Simulation summary

cadmium tin telluride (Cd4SnTe5) (R-3m) was studied in PBEsol (remark: without LO-TO splitting), where its ω_max(Γ) equals 147 1/cm.